Q: What does PBEsol give for Dy<sub>2</sub>CN<sub>2</sub>O<sub>2</sub> in No. 164 (cell parameters taken from La<sub>2</sub>CN<sub>2</sub>O<sub>2</sub>)?
A: The magnetization M is 1.43 Bohr magnetons per atom.

Q: What does HSE06 give for In<sub>3</sub>P<sub>2</sub>Sb in No. 119 (under 1 GPa pressure)?
A: The calculated energy band gap is 0.71 eV.